Calculated properties

| Crystal | Symmetry | System | Functional | Remark | Calculated band gap [eV] | experiment |
|---|---|---|---|---|---|---|
| CaYCu2Ga4(110) surface | Amm2 | 5.3 Å slab | r²SCAN | - | 0.00 | - |
| Ag2SnTiTe4 | Fmm2 | - | HSE06 | - | 0.74 | - |
| NiPd7Cu2 | Amm2 | - | PBEsol | - | 0.00 | - |
| BaMgAuZn(11-20) surface | R3m | 9.4 Å slab | LDA | - | 0.00 | - |
| Hf4N | Cmmm | - | r²SCAN | - | 0.00 | - |
| CrIr2Pd(11-20) surface | R-3m | 8.0 Å slab | HSE06 | - | 0.00 | - |
| MgZn2Se2Te(100) surface | Imm2 | 4.1 Å slab | HSE06 | - | 3.58 | - |
| WNi2Cu(110) surface | P4/mmm | 3.8 Å slab | PBEsol | - | 0.00 | - |
| Ca4Al3GaO10 | Cm | - | PBEsol | - | 3.15 | - |
| CaCu2As2 | P-3m1 | (11-20) surface, 8.0 Å film | r2SCAN+SOC | - | 0.00 | - |
| ZnGeN2 | R3m | (11-20) surface, 4.8 Å film | HSE06 | - | 1.60 | bulk ZnGeN2 (Pna21): band gap = 3.4 eV (photoluminescence) |
| Pd2Te | - | (001) film, about 12 Å thick, with Ag for the outermost Pd | HSE06 | - | 0.00 | - |
| Hf5RuRh4 | - | thin (110)-oriented layer, ~9 Å thick, outermost Rh replaced by Co | HISS | - | 0.00 | - |
| La6GeTe3S2 | C2/m | - | HSE06 | - | 0.00 | - |
| LaRhSi | P213 | - | PBEsol+DMFT | - | 0.00 | band gap = 0 eV (cubic, a metal, no gap) |
| SnGeC4Si2 | I-4 | - | HSE06 | - | 2.34 | - |
| Ta2S | P4/nmm | - | HSE06+D3(BJ) | - | 0.00 | - |
| YZrZn2 | P4/mmm | (110) surface, 4.8 Å film | HSE06 | - | 0.00 | - |
| MnPdPtO6 | P312 | - | B3PW91 | - | 2.65 | - |
| Cr2CoB2 | P4/mbm | - | HISS | - | 0.00 | - |
| Mg3Y3PtSi2(10-10) surface | P-62m | 12.4 Å slab | r²SCAN | - | 0.00 | - |
| Ni3Cu | Imm2 | - | LDA | - | 0.00 | - |
| AuAl8(100) surface | I4/mmm | 8.5 Å slab | HSE06 | - | 0.00 | - |
| Pu4S3OF4 | I-42m | - | r²SCAN | doubtful | 0.00 | - |
| HfZrTiS3Se3 | R3 | - | HSE06+D3 | - | 0.94 | - |
| LaAuGaAl2 | Imm2 | - | r2SCAN+SOC | - | 0.00 | - |
| VPd3Cu2 | - | thin (101)-oriented layer, thickness ≈ 13 Å, indexed as {301} in the underlying tetragonal cell | HISS | - | 0.00 | - |
| Na2SrCoO4 | I-4 | - | HSE06 | - | 2.39 | - |
| Cd4ZnS4Se | R3m | (11-20) surface, 4.1 Å film | r2SCAN+D4 | - | 2.51 | - |
| Ag4Tl4S6TeSe | P1 | - | HSE06 | - | 0.32 | - |
| Sc2HfIr2(11-20) surface | P-3m1 | 6.7 Å slab | HSE06 | - | 0.00 | - |
| Ba8Zn3HgO12 | P1 | - | HSE06 | - | 3.56 | - |